crystal, system, functional, remark, result
a-SiO2 slab with 4.1 surface OH per nm², "H2O adsorbed on a full inhibitor layer of benzotriazole (bound by benzotriazole + OH* → C6H4N3* + H2O; 2.1 per nm²), cell footprint 1.45 nm²", transition-state theory on HSE06-D3(BJ)//r²SCAN+rVV10, r2SCAN+rVV10 missed its lab check on layers' densities and losses; one patch of a glass that a learned potential made; the slab has a lower form, Arrhenius activation energy of molecular desorption at 250 °C 0.53 eV; log10 of the first-order rate constant for molecular desorption in s⁻¹ at 150 °C 10.3; log10 of the first-order rate constant for molecular desorption in s⁻¹ at 250 °C 11.5; log10 of the first-order rate constant for molecular desorption in s⁻¹ at 350 °C 12.3; log10 of the first-order rate constant for molecular desorption in s⁻¹ at 450 °C 12.9
"amorphous MoO3 with an OH density of 4.1 nm⁻², as a model of native Mo oxide", "MoCl5 adsorbed on a full inhibitor layer of butanethiol (bound by BuSH + OH* → C4H9S* + H2O; 4.1 per nm²), cell footprint 1.46 nm²", transition-state theory on r²SCAN+rVV10, not checked against measurements; one patch of a glass that a learned potential made; with estimated vibrations, Arrhenius activation energy of molecular desorption at 400 °C 0.59 eV; log10 of the frequency factor for molecular desorption in s⁻¹ at 400 °C 16.5; log10 of the first-order rate constant for molecular desorption in s⁻¹ at 250 °C 10.8; log10 of the first-order rate constant for molecular desorption in s⁻¹ at 400 °C 12.1; log10 of the first-order rate constant for molecular desorption in s⁻¹ at 550 °C 12.9
a-HfO2 slab with 6.7 surface OH per nm², "bis(ethylcyclopentadienyl)ruthenium adsorbed on a full inhibitor layer of bis(dimethylamino)dimethylsilane (bound by SiMe2(NMe2)2 + H* → SiC4H12N* + C2H7N; 1.7 per nm²), cell footprint 1.19 nm²", transition-state theory on HSE06-D3(BJ)//r²SCAN+rVV10, not checked against measurements; one patch of a glass that a learned potential made; with estimated vibrations, Arrhenius activation energy of molecular desorption at 250 °C 0.79 eV; log10 of the first-order rate constant for molecular desorption in s⁻¹ at 150 °C 8.9; log10 of the first-order rate constant for molecular desorption in s⁻¹ at 250 °C 10.7; log10 of the first-order rate constant for molecular desorption in s⁻¹ at 350 °C 11.9
bare (110) face of molybdenum, "H2 adsorbed on a full inhibitor layer of pyrrole (bound by pyrrole → C4H4N* + ½ H2; 4.6 per nm²), cell footprint 1.54 nm²", transition-state theory on optB88-vdW//r²SCAN+rVV10, r2SCAN+rVV10 missed its lab check on layers' densities and losses, Arrhenius activation energy of molecular desorption at 250 °C 0.01 eV; log10 of the first-order rate constant for molecular desorption in s⁻¹ at 150 °C 12.6; log10 of the first-order rate constant for molecular desorption in s⁻¹ at 250 °C 12.7; log10 of the first-order rate constant for molecular desorption in s⁻¹ at 350 °C 12.7; log10 of the first-order rate constant for molecular desorption in s⁻¹ at 450 °C 12.7
amorphous Al2O3 with 7.2 OH per nm², "GaCl3 adsorbed, 1.11 nm² cell", transition-state theory on optB88-vdW//r²SCAN+rVV10, not checked against measurements; includes a surface proton's move; one patch of a glass that a learned potential made; the slab has a lower form, Arrhenius activation energy of molecular desorption at 250 °C 1.89 eV; log10 of the first-order rate constant for molecular desorption in s⁻¹ at 150 °C -5.3; log10 of the first-order rate constant for molecular desorption in s⁻¹ at 250 °C -1.0; log10 of the first-order rate constant for molecular desorption in s⁻¹ at 350 °C 1.9; log10 of the first-order rate constant for molecular desorption in s⁻¹ at 450 °C 4.0
non-crystalline Si3N4 with 4.3 surface NH2 and 4.3 surface NH per square nanometer, "MoCl5 adsorbed on a full inhibitor layer of pivalic acid (bound by tBuCOOH + NH2* → C5H9O2* + NH3; 3.4 per nm²), less one molecule per cell,, cell footprint 1.16 nm²", transition-state theory on HSE06-D3(BJ)//r²SCAN+rVV10, not checked against measurements; one patch of a glass that a learned potential made; the slab has a lower form; with estimated vibrations, Arrhenius activation energy of molecular desorption at 400 °C 1.15 eV; log10 of the first-order rate constant for molecular desorption in s⁻¹ at 250 °C 8.0; log10 of the first-order rate constant for molecular desorption in s⁻¹ at 400 °C 10.5; log10 of the first-order rate constant for molecular desorption in s⁻¹ at 550 °C 12.0
"TiN (100), bare", "SiH3(NSi2H6) adsorbed, cell footprint 1.16 nm²", transition-state theory on optB88-vdW//r²SCAN+rVV10, not checked against measurements, Arrhenius activation energy of molecular desorption at 250 °C 1.53 eV; log10 of the first-order rate constant for molecular desorption in s⁻¹ at 150 °C 2.4; log10 of the first-order rate constant for molecular desorption in s⁻¹ at 250 °C 5.9; log10 of the first-order rate constant for molecular desorption in s⁻¹ at 350 °C 8.3; log10 of the first-order rate constant for molecular desorption in s⁻¹ at 450 °C 9.9
bare (0001) face of ruthenium, "HfI4 adsorbed on a full inhibitor layer of pyridine (bound by pyridine → pyridine*; 2.5 per nm²), cell footprint 1.57 nm²", transition-state theory on r²SCAN+rVV10, not checked against measurements; with estimated vibrations, Arrhenius activation energy of molecular desorption at 250 °C 0.60 eV; log10 of the frequency factor for molecular desorption in s⁻¹ at 250 °C 17.8; log10 of the first-order rate constant for molecular desorption in s⁻¹ at 150 °C 10.6; log10 of the first-order rate constant for molecular desorption in s⁻¹ at 250 °C 12.0; log10 of the first-order rate constant for molecular desorption in s⁻¹ at 350 °C 12.9
bare (110) face of tungsten, "isopropoxodimethylaluminium adsorbed on a full inhibitor layer of butanethiol (bound by BuSH → C4H9* + S* + ½ H2; 2.7 per nm²), less one molecule per cell,, cell footprint 1.48 nm²", transition-state theory on r²SCAN+rVV10, not checked against measurements; with estimated vibrations, Arrhenius activation energy of molecular desorption at 250 °C 2.42 eV; log10 of the frequency factor for molecular desorption in s⁻¹ at 250 °C 19.9; log10 of the first-order rate constant for molecular desorption in s⁻¹ at 150 °C -8.9; log10 of the first-order rate constant for molecular desorption in s⁻¹ at 250 °C -3.4; log10 of the first-order rate constant for molecular desorption in s⁻¹ at 350 °C 0.3
"H-capped silicon (100)-(2×1) surface, one H on each atom of the dimers", "HfCl4 adsorbed on a full inhibitor layer of butylphosphonic acid (bound by BuPO3H2 + H* → PC4H10O3* + H2; 5.1 per nm²), cell footprint 1.18 nm²", transition-state theory on HSE06-D3(BJ)//r²SCAN+rVV10, not checked against measurements; with estimated vibrations, Arrhenius activation energy of molecular desorption at 250 °C 0.47 eV; log10 of the first-order rate constant for molecular desorption in s⁻¹ at 150 °C 10.9; log10 of the first-order rate constant for molecular desorption in s⁻¹ at 250 °C 12.0; log10 of the first-order rate constant for molecular desorption in s⁻¹ at 350 °C 12.7
a-TiO2 slab with 4.1 surface OH per nm², "acetylacetone (enol) adsorbed, cell footprint 1.46 nm²", transition-state theory on ωB97M-V//r²SCAN+rVV10, not checked against measurements; one patch of a glass that a learned potential made, Arrhenius activation energy of molecular desorption at 250 °C 1.14 eV; log10 of the first-order rate constant for molecular desorption in s⁻¹ at 150 °C 4.9; log10 of the first-order rate constant for molecular desorption in s⁻¹ at 250 °C 7.5; log10 of the first-order rate constant for molecular desorption in s⁻¹ at 350 °C 9.3; log10 of the first-order rate constant for molecular desorption in s⁻¹ at 450 °C 10.5
a-Ta2O5 slab with 4.7 surface OH per nm², "bis(ethylcyclopentadienyl)ruthenium adsorbed on a full inhibitor layer of trimethoxy(propyl)silane (bound by Si(nPr)(OMe)3 + H* → SiC5H13O2* + CH4O; 1.6 per nm²), less one molecule per cell,, cell footprint 1.27 nm²", transition-state theory on rev-vdW-DF2//r²SCAN+rVV10, not checked against measurements; one patch of a glass that a learned potential made; the slab has a lower form; with estimated vibrations, Arrhenius activation energy of molecular desorption at 250 °C 0.90 eV; log10 of the first-order rate constant for molecular desorption in s⁻¹ at 150 °C 7.5; log10 of the first-order rate constant for molecular desorption in s⁻¹ at 250 °C 9.6; log10 of the first-order rate constant for molecular desorption in s⁻¹ at 350 °C 10.9